Task: estimate the DFT (r2SCAN) result for MgZr2Au2 (P4/mbm).
Answer: ε″ (interband, 3 eV) 13 and ε″ (interband, 5 eV) 4.5

Q: What does DFT (r2SCAN) give for V6PtGa5 (Immm)?
A: The V 3d orbital occupancy per atom is 3.9, the DOS-weighted average of E − E_F over occupied V 3d states is -1.92 eV, the Pt 5d orbital occupancy per atom is 8.9, the DOS-weighted average of E − E_F over occupied Pt 5d states is -4.14 eV, the Ga 4s orbital occupancy per atom is 1.1 and the DOS-weighted average of E − E_F over occupied Ga 4s states is -7.47 eV.

Q: What does DFT (r2SCAN) give for the Y-Mg-Pd-Al compound Y2MgPd3Al4 (No. 115)?
A: The worst-axis resistivity scaling figure of merit ρ_0 × λ is 33.0 ×10⁻¹⁶ Ω m².

Task: estimate the DFT (r2SCAN) result for the barium cobalt plutonium sulfide BaCoPuS3 (No. 63).
Answer: Fermi-level density of states 0.25 per eV per atom